Task: estimate the r2SCAN result for FrCsAu6Se4 (francium cesium gold selenide) in C2/m (+1.6% (010) biaxial strain) (remark: doubtful: it relaxed to a cell whose proportions differ from the given one's by over 8%).
Answer: CBM effective mass 0.35 m_e

Task: estimate the vdW-DF-C09 result for C$_{4}$H$_{12}$Cl$_{2}$PtS$_{2}$ in P2$_{1}$/c (at 1 gigapascals).
Answer: CBM effective mass 1.36 m_e

Q: What does TASK give for Ba$_{3}$As$_{2}$O$_{8}$ in R-3m (lattice fixed to that of Ba$_{3}$Nb$_{2}$O$_{8}$)?
A: The CBM effective mass is 0.51 m_e.

Task: estimate the PBEsol+D3(BJ) result for C6N4 in P21/c (+1.6% biaxial strain in the (010) plane, other dimensions held).
Answer: CBM effective mass 1.61 m_e